Computed values

r2SCAN gives an H atom (of a hydroxyl; nearest O at 0.975 and 2.17 Å; its O has Zn at 2.11 Å (which has 4 O), In at 2.28 Å (6 O), In at 2.37 Å (6 O)) at interstitial H (charge +1; as a hydroxyl; nearest metals Zn at 2.5 Å, Zn at 2.5 Å, In at 2.8 Å, In at 2.8 Å and Ga at 2.9 Å) in amorphous InGaZnO4 of low density (5.24 g/cm³) (remark: such values missed their lab check, which had only other elements; a learned potential made the glass; includes a lasting rearrangement of the glass) a ²H NMR quadrupolar coupling parameter C_Q of 0.272 MHz and an asymmetry ηQ of the quadrupole coupling tensor of 0.02.